DFT results

Q: What does PBEsol give for a two-dimensional crystal of ordered SnS0.5Se0.5 (lattice parameters set to Pb2SSe values) (remark: doubtful: the k-points may have missed a band edge, or a crossing of bands)?
A: The ionization potential is 4.57 eV.

Q: What does HSE06 give for a two-dimensional crystal of BiScSb2Se2Te4 (uniaxially strained by +3% along a shortest lattice vector) (remark: doubtful)?
A: The ionization potential is 5.84 eV.

Task: estimate the LDA result for a two-dimensional crystal of BiCl3.
Answer: ionization potential 7.89 eV

Q: What does RPBE give for a two-dimensional crystal of CdCaCl4 (-1.5% in-plane uniaxial strain perpendicular to the shortest lattice vector)?
A: The ionization potential is 8.01 eV.

Task: estimate the LDA result for a two-dimensional crystal of MoO3.
Answer: ionization potential 8.81 eV

Q: What does PBE+D4 give for a sheet of Al2SeS?
A: The ionization potential is 5.98 eV.

Q: What does PBEsol give for a two-dimensional crystal of ordered Sn0.5Ge0.5Te (+1% equibiaxial in-plane strain) (remark: doubtful)?
A: The ionization potential is 4.09 eV.

Task: estimate the HSE06 result for a sheet of GeSSe (on the lattice of SnSSe) (remark: doubtful).
Answer: ionization potential 7.25 eV